Simulation summary

compound & case & method & remark & result \\
\hline
substitutional W on Ti sites at the (131) twin boundary of C54-TiSi2 & substituting for Ti 1.3 Å from the boundary plane, one solute atom per 0.73 nm², with a the shortest axis and c the longest & DFT (r2SCAN) & not checked against measurements & segregation energy from a substitutional site in bulk TiSi2 (negative if bound) 0.24 eV \\
Cl substituting for Ti at the coincidence interface of C54 TiSi2(001) with Ti-terminated TiN(111) & one solute atom per 1.38 nm², matched at 7:19 surface cells, rotated by 4.2°, TiN strained by -3.1% and -3.6%, with a the shortest axis and c the longest & DFT (PBEsol) & not checked against measurements; an idealized interface, with no sites tried inside the TiN; the host has moments that may be an artifact; the interface was relaxed in a higher electronic state; the solute relaxes over 1 Å off that site & segregation energy from a substitutional site in bulk TiSi2 (negative if bound) (most stable site) -3.52 eV \\
B substituting for Si at the metastable form of the coincidence interface of C54 TiSi2(001) with N-terminated wurtzite AlN(000-1) & one solute atom per 0.79 nm², matched at 4:9 surface cells, rotated by 0.1°, AlN strained by 2.5% and 1.9%, with a the shortest axis and c the longest & DFT (r2SCAN) & not checked against measurements; an idealized interface, with no sites tried inside the AlN; the clean interface may be only metastable & segregation energy from a substitutional site in bulk TiSi2 (negative if bound) (most stable site) -1.24 eV \\
antimony substituted for silicon at the coherent interface between C54-phase TiSi2(001) and oxygen-terminated alpha-quartz SiO2(0001) & one solute atom per 0.59 nm², matched at 1:1 surface cells, rotated by 0.1°, SiO2 strained by -2.9% and -3.4%, with a the shortest axis and c the longest & DFT (PBEsol) & not checked against measurements; an idealized interface, with no sites tried inside the SiO2 & segregation energy from a substitutional site in bulk TiSi2 (negative if bound) (most stable site) -1.06 eV \\
P substituting for Ti at the coincidence interface of C54 TiSi2(001) with Si-terminated 3C-SiC(111) & one solute atom per 0.59 nm², matched at 3:7 surface cells, rotated by 10.7°, SiC strained by 1.6% and 1%, with a the shortest axis and c the longest & DFT (r2SCAN) & not checked against measurements; an idealized interface, with no sites tried inside the SiC; the two sides sheared, so it depends on the coverage; the solute relaxes over 1 Å off that site & segregation energy from a substitutional site in bulk TiSi2 (negative if bound) (most stable site) -2.91 eV \\